Computed values

According to PBEsol, a neutral interstitial C atom in Co2Pt (space group I4/mmm) (27 atoms per supercell) has a largest displacement magnitude among host-lattice atoms of 0.198 Å.